Computed values

crystal, symmetry, case, functional, remark, result
cubic Y2O3, "Ia-3, cubic", "Mn substituting for Y, most stable geometry for each charge state", HSE06 hybrid DFT, the supercell may bias an open shell's anisotropy; not checked against measurements, "ΔE^f (q = 0, hydrostatic, ΔV/V0 = -1.5%) -157 meV; ΔE^f (q = 0, hydrostatic, ΔV/V0 = +1.5%) 146 meV; ΔEf at -2% biaxial strain in the (001) plane, lowest-energy defect orientation, q = 0 -292 meV; ΔEf at +2% biaxial strain in the (001) plane, lowest-energy defect orientation, q = 0 66 meV; E_form(ε = -1%) − E_form(ε = 0), uniaxial σ ∥ [110], q = 0, lowest-energy orientation -110 meV; E_form(ε = +1%) − E_form(ε = 0), uniaxial σ ∥ [110], q = 0, lowest-energy orientation 2 meV"
c-[CH(O)CHCHCHCH]* + O* → c-[CCH(O)CHCHCH]* + OH* on Ru(10-15), -, -, harmonic transition-state theory on RPBE//rev-vdW-DF2, -, "lg(kf/s⁻¹) at 200 °C, site-normalised, unit coverages -7.7; lg(kf/s⁻¹) at 300 °C, site-normalised, unit coverages -4.0; lg(kf/s⁻¹) at 400 °C, site-normalised, unit coverages -1.4; log10 of the reverse reaction rate per site in s⁻¹ at unit coverages and 300 °C 2.1"
the reaction (Cp)* + O* → cyclo[CCHCHCHCH]* + OH* on Mo(110), -, -, optB88-vdW//rev-vdW-DF2, the same calculation in rev-vdW-DF2 missed its lab check, ΔE‡ from the separately adsorbed reactants 1.55 eV
amorphous HfSiO4, -, "one Kr atom, at one cell's lowest site, centred 3.24 Å from the nearest atom of the undisturbed glass, closest contact Kr to O 3.31 Å", rev-vdW-DF2 on r²SCAN+rVV10 geometries, not checked against measurements; a learned potential made the glass, E(host + dissolved gas) − E(host) − E(free gas) -0.34 eV
"O-site vacancy in amorphous quaternary In–Ga–Zn–O, In:Ga:Zn = 1:1:4", -, 156-atom sample no. 5, DD-PBE0, a learned potential made the glass; not checked against measurements; the highest saddle's energy is only estimated; corrected for the glass's own relaxation, "long-range diffusion barrier relative to the most stable site, q = +2 1.40 eV"
a-InGaZnO (In:Ga:Zn = 1:1:2), -, "In atom (bonded to 5 O; to 6 O without the defect; 2.47 Å from the defect) at interstitial H (charge +1; as a hydroxyl; nearest metals In at 2.5 Å, In at 2.6 Å, Zn at 2.7 Å, In at 2.8 Å and Zn at 2.8 Å)", r2SCAN meta-GGA, "such values missed their lab check, which had only other elements; a learned potential made the glass; the sign means little, as η is near 1", C_Q(¹¹⁵In) 334 MHz; electric-field-gradient (EFG) asymmetry η 0.99
diamond cubic Si, Fd-3m, "Be on Si's site, charge -2, no free-carrier scattering, 1e20 defects/cm³", r²SCAN + T-matrix and Boltzmann transport, this method missed its lab check on dopants that give free carriers, "avg. phonon-defect scattering rate (ΔM only, f = 1 THz) 0.012 ns⁻¹; avg. phonon-defect scattering rate (ΔM only, f = 1.5 THz) 0.061 ns⁻¹; avg. phonon-defect scattering rate (ΔM only, f = 2 THz) 0.20 ns⁻¹; avg. phonon-defect scattering rate (ΔM only, f = 3 THz) 1.3 ns⁻¹; avg. phonon-defect scattering rate (ΔM only, f = 4 THz) 7.2 ns⁻¹; avg. phonon-defect scattering rate (ΔM only, f = 6 THz) 30 ns⁻¹"
neutral Mg atom interacting with a neutral Si atom in vacuum, -, lowest electronic state found, scalar-relativistic r²SCAN, -, energy gap between the two lowest electronic configurations found at 1.5 Å 0.02 eV; energy gap between the two lowest electronic configurations found at 1.6 Å 0.30 eV; energy gap between the two lowest electronic configurations found at 1.8 Å 0.89 eV; energy gap between the two lowest electronic configurations found at 2.2 Å 0.94 eV; energy gap between the two lowest electronic configurations found at 2.4 Å 0.90 eV
amorphous oxide of In and Zn in the atomic ratio 1:1, -, "In atom (bonded to 6 O; 3.76 Å from the defect) at an O vacancy holding one H (charge -1; as H on metal; the missing O was bonded to 3 In and 1 Zn; nearest metals In at 1.7 Å, In at 2.3 Å, In at 2.5 Å, In at 2.5 Å and Zn at 3.5 Å)", r2SCAN meta-GGA, "not checked against measurements; a learned potential made the glass; it may ionize in a larger cell; metals trap two of the electrons, and in HSE06 such forms are almost never as stable as charge +1; without the cell's charged background, about 0.2 eV higher per unit of positive charge; with the core hole its sign may differ", "ΔEB(In 1s, initial state) with respect to the pristine-film In average -0.14 eV; In 1s BE shift (initial state only, same atom, defective minus pristine) -0.01 eV"
Cu, Fm-3m, "free-standing 0.62 nm thick (111) film, 3 atomic layers, 300 K, current along [10-1]", PBEsol on rescaled r²SCAN geometries, not checked against measurements, ballistic conductance per width G/W at -0.2 eV relative to the Fermi level 9.82 G₀/nm; ballistic conductance per width G/W at -0.1 eV relative to the Fermi level 10.2 G₀/nm; ballistic conductance per width G/W at +0.1 eV relative to the Fermi level 10.6 G₀/nm; ballistic conductance per width G/W at +0.2 eV relative to the Fermi level 10.6 G₀/nm
bare (110) face of tungsten, -, "reaction Hf(NMe2)4 → Hf(NMe2)3* + NMe2* (Hf(NMe2)4 = tetrakis(dimethylamido)hafnium) at a full inhibitor layer of trimethylamine (bound by NMe3 → C3H8N* + ½ H2; 3.4 per nm²), 1.48 nm² cell, gas at 10 Pa", transition-state theory on r²SCAN+rVV10, "not checked against measurements; no saddle was found; the inhibitors move aside, over an unknown barrier; the product can fall back, so it assumes a further step that takes 1 s; the products lie above the transition state; with estimated vibrations", "log₁₀ of the net reaction rate per surface site (s⁻¹) at 150 °C, side reactions ignored -43.2; log₁₀ of the net reaction rate per surface site (s⁻¹) at 250 °C, side reactions ignored -38.7; log₁₀ of the net reaction rate per surface site (s⁻¹) at 350 °C, side reactions ignored -35.7"
Ni3C, "R-3c, #167", r2SCAN structure, DFT (PBEsol), -, "product of bulk resistivity and electron mean free path for current along a, with constant mean free path 11.3 ×10⁻¹⁶ Ω m²; c-axis ρ₀λ figure of merit in the constant-mean-free-path approximation 9.05 ×10⁻¹⁶ Ω m²; resistivity-mean free path product ρλ in the constant-λ approximation (from the orientationally averaged conductivity) 10.4 ×10⁻¹⁶ Ω m²"
the gas-phase dissociation La(iPr-fmd)2⁺ → La(iPr-fmd)⁺ (rearranged) + iPr-fmd, -, "iPr-fmd: N,N'-diisopropylformamidinato", ωB97M-V//ωB97X-D3(BJ), not checked against measurements, energy change on dissociation at 0 K 5.36 eV
La_i in a-SiN:H ([H] = 20 at.%), -, mean over cells' lowest sites, r²SCAN+rVV10 on r²SCAN geometries, not checked against measurements; the glass is a bond-switching model; the guest binds to a flaw of the glass in some cells, (3+/+) level relative to the valence band maximum 0.74 eV
W in place of one Nb atom 4.6 Å below the Nb(110) surface, -, -, BEEF-vdW on rescaled rev-vdW-DF2 geometries, the same calculation in rev-vdW-DF2 missed its lab check on pure metals, formation energy of substitutional W on the Nb site (referenced to the elemental solids) -0.09 eV
amorphous InGaZnO4 with a low mass density of 5.53 g cm⁻³, -, "Ga atom (bonded to 5 O; 2.61 Å from the defect) at interstitial H (charge +1; as a hydroxyl; nearest metals Zn at 2.4 Å, Ga at 2.6 Å, Ga at 2.6 Å, In at 3.1 Å and Zn at 3.2 Å)", r2SCAN meta-GGA, such values missed their lab check; a learned potential made the glass, C_Q(⁷¹Ga) 16.8 MHz; electric-field-gradient (EFG) asymmetry η 0.80
α-cristobalite SiO2(101) with 4.9 single Si-OH groups per nm², -, "reaction O-TaCl4* + H2O → O-TaCl3(OH)* + HCl (co-reactant's ligand exchange; following O-H* + TaCl5 → O-TaCl4* + HCl; the grafted Ta is bonded to one O and one OH of the surface), 1.63 nm² cell", RPBE//r²SCAN+rVV10, not checked against measurements, "adsorption energy before reaction (negative if bound) -0.92 eV; E(separated products) − E(separated reactants) -0.26 eV; reaction energy at the most stable site found, from separated reactants to separated products -0.28 eV; energy of the adsorbed products relative to the separated reactants, before desorption -0.31 eV; desorption energy of the gas-phase product 0.05 eV"
amorphous In-Zn oxide (In:Zn = 1:2), -, "Zn atom (bonded to 4 O at 1.90 to 2.05 Å), defect-free, quenched sample 1", HSE06 on r²SCAN geometries, such values missed their lab check; a learned potential made the glass, electric quadrupole interaction constant C_Q(⁶⁷Zn) -29.2 MHz
"clean NiSi(010) (Pnma setting, b the shortest axis)", -, "surface Ni atom (bonded to H and 4 Si, and to Ge of the adsorbate; 0.1 Å above the adsorbate-free surface's top heavy atom) beside reacted GeH4 (split into GeH3 (on Ni and Si) and H (on Si)), coverage 0.89 per nm²", r²SCAN+rVV10, "the thin slab distorts; the surface is metastable, as it has a lower form; other products may be lower", r(Ni-H) 1.67 angstrom; smallest bonded Ni–Si distance 2.24 angstrom; d_max(Ni–Si) 2.41 angstrom; bond length between surface Ni and adsorbate Ge 2.60 angstrom
fragmentation of adsorbed Al(C2H5)Cl2 into AlCl2 and C2H5 adspecies on Al-terminated Al3Ta(110), -, -, RPBE//rev-vdW-DF2, this method puts whole depositions too far uphill, reaction energy for separately adsorbed reactants and products 0.46 eV
amorphous In-Ga-Zn oxide (In:Ga:Zn = 1:3:2), -, "Ga atom (bonded to 4 O at 1.84 to 1.86 Å), defect-free, quenched sample 2", r²SCAN with semicore states, such values missed their lab check; a learned potential made the glass, C_Q(⁷¹Ga) 14.7 MHz
"1,2,4-triazole adsorbed on bare β-Mo2N(001)", -, "coverage 0.69 per nm², intact", rev-vdW-DF2, "the surface is metastable, as it has a lower form", shortest bond from adsorbate C to surface Mo 2.24 angstrom
amorphous TiO2 with 4.1 OH per nm², -, "bis(ethylcyclopentadienyl)ruthenium adsorbed on a full inhibitor layer of butanethiol (bound by BuSH + OH* → C4H9S* + H2O; 2.7 per nm²), less one molecule per cell,, 1.46 nm² cell, gas at 10 Pa", transition-state theory on optB88-vdW//r²SCAN+rVV10, not checked against measurements; one patch of a glass that a learned potential made; with estimated vibrations, "log10 θeq of the intact molecule at 250 °C, neglecting reactions -4.7"
Cl on O's site in amorphous In-Zn oxide (In:Zn = 5:1), -, "at an O site originally bonded to In at 2.04 Å, In at 2.11 Å, In at 2.15 Å, Fermi level at the conduction band minimum, against ½Cl2 and ½O2", HSE06 hybrid DFT, a learned potential made the glass; not checked against measurements; one site in one model, E_f (q = +1) 0.76 eV
β-Ga2O3, "C2/m, #12", "hydrogen interstitial paired with an oxygen monovacancy (H(i)–V(O)), on the O site with 3 Ga neighbours at a mean 1.91 Å, net spin 1 μB at charge +2 and 0 μB at charge +1, in a metastable form at charge +2", HSE06 hybrid DFT, one charge is never the lowest (negative U); the pair isn't bound at some charges; the host also self-traps holes; such energies were too low in their lab check, E_abs for hole photoemission to the valence band from q = +2 (vertical) 1.48 eV
m-HfO2, -, "cadmium substituting for hafnium (Cd(Hf)), net spin 1 μB at charge +1 and 0 μB at charge 0", DD-r²SCAN, the same atoms are lower as another defect; such values missed their lab check, vertical emission energy for radiative capture of an electron by the defect in charge state +1 4.11 eV; vertical electron photoionization energy of the defect in charge state 0 6.57 eV
rutile (110) TiO2/SnO2 SL, -, "2 and 2 cation planes in turn, stress-free, space group P-1, the ideal rutile cell's axes a ≤ b", PBEsol on r²SCAN+rVV10 geometries, this method missed its lab check, electronic contribution to the permittivity along a 5.26; ε∞ (E ∥ b) 5.18; optical permittivity ε∞ along c 6.25
gaseous MoF6, -, 10 Pa in 100 Pa of N2, unimolecular rate theory on ωB97M-V//PBE0-D3(BJ), this method missed its lab check on main-group rates, decadic logarithm of the maximum total rate coefficient for single-step unimolecular decomposition in s⁻¹ at 100 °C -29.6; decadic logarithm of the maximum total rate coefficient for single-step unimolecular decomposition in s⁻¹ at 200 °C -19.4; decadic logarithm of the maximum total rate coefficient for single-step unimolecular decomposition in s⁻¹ at 300 °C -12.8; decadic logarithm of the maximum total rate coefficient for single-step unimolecular decomposition in s⁻¹ at 400 °C -8.2; lower bound on the temperature at which the total one-step unimolecular decomposition rate reaches 0.01 s⁻¹ 640 °C
Si–Si bond scission by OH⁻ in water for the silicon model cluster SiH2(OH)–SiH2SiH3, -, "3 further explicit waters, etchant at 1 mol/L, associative path", B3LYP-D4/C-PCM, this method missed its lab check, "Gibbs free energy rise ΔG (25 °C, between the two barrier-defining points of ωB97M-V) 58.9 kJ mol⁻¹"
the aqueous oxidation of the Si-Ge bond of SiH(SiH3)2-GeH3 (a cluster model of SiGe) by H2O2, -, "3 further explicit waters, etchant at 1 mol/L, multistep oxidation", r²SCAN-D4/SMD//B3LYP-D4, "this method missed its lab check; in ωB97M-V/SMD it lies below a neighboring minimum, so is no barrier from that side", "ΔG_TS1 vs. isolated reactants (Si–O bond making plus 2 H transfers, T = 25 °C) 84.0 kJ mol⁻¹"
ligand-exchange equilibrium [Si(OH)4] + C2H5NO2 ⇌ [Si(C2H4NO2)(OH)3] + H2O in water, -, "ligand, in any protonation state: acetohydroxamate", r²SCAN-D4/SMD//B3LYP-D4 with 12 explicit outer waters, "not checked against measurements, and ωB97M-V/SMD's mean absolute error on binding constants is 1.8 log units", logarithmic equilibrium constant log K at 25 °C -2.0
an adlayer of C6H6 on Si-terminated C49-TiSi2(021) (axes a < c < b), -, 1.9 nm² cell, rev-vdW-DF2, -, work function at a coverage of 0.5 per nm² 4.73 eV; Bader net charge per adsorbed species (mean) at 0.5/nm² 0.03 e; work function at a coverage of 1.1 per nm² 4.59 eV; Bader net charge per adsorbed species (mean) at 1.1/nm² 0.02 e; work function at a coverage of 1.6 per nm² 4.54 eV; Bader net charge per adsorbed species (mean) at 1.6/nm² 0.00 e